DFT results

formula & case & method & remark & core-level Ti 2p3/2 binding-energy shift (relative to the substrate's own line) [eV] & initial-state part of the Ti 2p3/2 shift (relative to the substrate's own line) [eV] & final-state (screening) part of the Ti 2p3/2 shift (relative to the substrate's own line) [eV] \\
\hline
bare TiN(100) & surface Ti atom (bonded to 5 N, and to Cl of the adsorbate; level with the adsorbate-free surface's top heavy atom; one of 4 alike) beside intact adsorbed TaCl5, coverage 0.86 per nm² & r²SCAN ΔSCF on r²SCAN+rVV10 geometries & its lab check passed, but had no case like this & 0.20 & 0.25 & -0.05 \\